{"compound": "aqueous conversion of [Ni(CH3O3S)(H2O)5]⁺ (octahedral, triplet, ligand bound by 1 sulfuryl O) to [Ni(CH3O3S)(H2O)4]⁺ (octahedral, triplet, ligand bound by 2 sulfuryl O)", "system": "balanced by liquid water; ligand, in any protonation state: methanesulfonate", "method": "PBE0-D3(BJ)/SMD//B3LYP-D4 with no outer waters", "remark": "not checked against measurements", "standard Gibbs energy change at 25 °C [kJ/mol]": 22.9}
{"compound": "aqueous conversion of [MoO2(C2H5O2)(OH)(H2O)] (distorted octahedral, singlet, ligand bound by 1 alcohol O and 1 alcohol OH, protonated at coordinated alcohol O) to [MoO2(C2H5O2)(OH)] (trigonal bipyramidal, singlet, ligand bound by 1 alcohol O and 1 alcohol OH, protonated at coordinated alcohol O)", "system": "balanced by liquid water; ligand, in any protonation state: ethylene glycol", "method": "LC-ωPBE-D3(BJ)/SMD//B3LYP-D4 with no outer waters", "remark": "not checked against measurements", "standard Gibbs energy change at 25 °C [kJ/mol]": -2.2}
{"compound": "aqueous conversion of [CoCl2(OH)(H2O)3] (octahedral, singlet) to [CoCl2(OH)(H2O)2] (trigonal bipyramidal, quintet)", "system": "liquid water as the balancing species", "method": "r2SCAN-D4/SMD//B3LYP-D4 with no outer waters", "remark": "not checked against measurements; a closed shell was kept, though an open one is lower", "standard Gibbs energy change at 25 °C [kJ/mol]": -17.7}
{"compound": "aqueous conversion of [Hf(H3SiO4)(OH)4(H2O)]⁻ (octahedral, singlet, ligand bound by 1 O, protonated at O ×3) to [Hf(H3SiO4)(OH)4]⁻ (trigonal bipyramidal, singlet, ligand bound by 1 O, protonated at O ×3)", "system": "balanced by liquid water; ligand, in any protonation state: silicate", "method": "LC-ωPBE-D3(BJ)/SMD//B3LYP-D4 with no outer waters", "remark": "not checked against measurements", "standard Gibbs energy change at 25 °C [kJ/mol]": 6.1}
{"compound": "aqueous conversion of [CdF(OH)(H2O)3] (distorted trigonal bipyramidal, singlet) to [CdF(OH)(H2O)] (T-shaped, singlet)", "system": "liquid water as the balancing species", "method": "r2SCAN-D4/SMD//B3LYP-D4 with no outer waters", "remark": "not checked against measurements; a structure keeps a stray imaginary mode", "standard Gibbs energy change at 25 °C [kJ/mol]": 16.3}
{"compound": "aqueous conversion of [Cu(C7H6N2)(H2O)2]⁺ (T-shaped, singlet, ligand bound by 1 ring N, protonated at ring N) to [Cu(C7H6N2)(H2O)3]⁺ (seesaw, singlet, ligand bound by 1 ring N, protonated at ring N)", "system": "balanced by liquid water; ligand, in any protonation state: benzimidazole", "method": "ωB97M-V/SMD//B3LYP-D4 with 12 explicit outer waters and a learned potential's vibrations", "remark": "not checked against measurements; unsure by about 10 kJ/mol", "standard Gibbs energy change at 25 °C [kJ/mol]": 4.0}
{"compound": "aqueous conversion of [TiOF3(OH)]²⁻ (distorted square pyramidal, singlet) to [TiF3(OH)3]²⁻ (octahedral, singlet)", "system": "liquid water as the balancing species", "method": "ωB97M-V/SMD//B3LYP-D4 with no outer waters", "remark": "not checked against measurements", "standard Gibbs energy change at 25 °C [kJ/mol]": 17.8}
{"compound": "the aqueous conversion of [In(C5H5N)(H2O)5]³⁺ (octahedral, singlet, ligand bound by 1 ring N) to [In(C5H5N)(H2O)6]³⁺ (pentagonal bipyramidal, singlet, ligand bound by 1 ring N)", "system": "balanced by liquid water; ligand, in any protonation state: pyridine", "method": "ωB97M-V/SMD//B3LYP-D4 with no outer waters", "remark": "not checked against measurements", "standard Gibbs energy change at 25 °C [kJ/mol]": 17.5}
{"compound": "aqueous conversion of [Zr(C2H5O2)(OH)3(H2O)] (octahedral, singlet, ligand bound by 1 alcohol O and 1 alcohol OH, protonated at coordinated alcohol O) to [Zr(C2H5O2)(OH)3(H2O)2] (octahedral, singlet, ligand bound by 1 alcohol O, protonated at alcohol O)", "system": "balanced by liquid water; ligand, in any protonation state: ethylene glycol", "method": "ωB97M-V/SMD//B3LYP-D4 with 12 explicit outer waters and a learned potential's vibrations", "remark": "not checked against measurements; unsure by about 10 kJ/mol", "standard Gibbs energy change at 25 °C [kJ/mol]": 19.0}
{"compound": "aqueous conversion of [Ce(HPO4)(H2O)8]⁺ (tricapped trigonal prismatic, doublet, ligand bound by 1 phosphoryl O, protonated at phosphoryl O) to [Ce(HPO4)(H2O)6]⁺ (capped trigonal prismatic, doublet, ligand bound by 1 phosphoryl O, protonated at phosphoryl O)", "system": "balanced by liquid water; ligand, in any protonation state: phosphate", "method": "PBE0-D3(BJ)/SMD//B3LYP-D4 with no outer waters", "remark": "not checked against measurements", "standard Gibbs energy change at 25 °C [kJ/mol]": 1.3}
{"compound": "the aqueous conversion of [Zr(O2)2(H2O)4] (distorted dodecahedral, singlet, ligand bound by 4 O) to [Zr(HO2)(O2)(OH)(H2O)2] (pentagonal bipyramidal, singlet, ligand bound by 3 O and 1 OH, protonated at coordinated O)", "system": "balanced by liquid water; ligand, in any protonation state: peroxide", "method": "PBE0-D3(BJ)/SMD//B3LYP-D4 with no outer waters", "remark": "not checked against measurements", "standard Gibbs energy change at 25 °C [kJ/mol]": -0.7}
{"compound": "the aqueous conversion of [Ag(C3H2O4)(H2O)2]⁻ (roughly seesaw, singlet, ligand bound by 2 carboxyl O) to [Ag(C3H2O4)(H2O)]⁻ (trigonal planar, singlet, ligand bound by 2 carboxyl O)", "system": "balanced by liquid water; ligand, in any protonation state: malonate", "method": "PBE0-D3(BJ)/SMD//B3LYP-D4 with no outer waters", "remark": "not checked against measurements", "standard Gibbs energy change at 25 °C [kJ/mol]": -4.7}